Computed values

ordered Hf$_{0.5}$Zr$_{0.5}$GeO$_4$ (Cm, #8) by r²SCAN -> formation enthalpy -2.69 eV per atom
beta-Ge3N4 (P63/m) by r2SCAN+D3(BJ) (remark: doubtful: it includes the strain energy of another functional's geometry) -> formation enthalpy -0.21 eV per atom [lab value: Ge3N4 (phase not stated): formation enthalpy = -15.1 kcal/mol (298 K)]
Hf$_2$AlNaO$_6$ (P4/mmm, #123) by SCAN (remark: doubtful: it includes the strain energy of another functional's geometry) -> formation enthalpy -2.68 eV per atom
NbSi$_4$C$_5$ (P3m1, #156) by GGA-PBEsol -> formation enthalpy -0.09 eV per atom